- underdense amorphous InGaZnO4 of density 5.53 g/cm³, In atom (neighbours O at 2.03, 2.09, 2.17, 2.18 and 2.21 Å; nearest metal In at 3.12 Å; 2.29 Å from the defect) at an O vacancy (charge +1; the missing O was bonded to 3 In; nearest metals In at 2.1 Å, In at 2.3 Å, In at 2.4 Å, Ga at 3.6 Å and Zn at 3.7 Å): LAK on r²SCAN geometries (remark: a learned potential made the glass; this form is never the stable one in HSE06) net s spin on the atom (in its PAW sphere) 0.004 electrons, net p spin on the atom (in its PAW sphere) -0.001 electrons, net d spin on the atom (in its PAW sphere) 0.001 electrons
- In-Ga-Zn oxide (amorphous, 2:1:2 metal atomic ratio), Ga atom (neighbours O at 1.86, 1.86, 1.87 and 1.92 Å; H at 1.99 Å; nearest metal Zn at 2.89 Å; 1.99 Å from the defect) at interstitial H (charge 0; as H on metal; nearest metals Zn at 1.7 Å, Ga at 2.0 Å, In at 2.9 Å, In at 3.0 Å and Ga at 3.2 Å): r2SCAN (remark: a learned potential made the glass; the structure isn't a minimum in HSE06; this form is never the stable one in HSE06) net s spin on the atom (in its PAW sphere) -0.007 electrons, net p spin on the atom (in its PAW sphere) -0.009 electrons, net d spin on the atom (in its PAW sphere) 0.006 electrons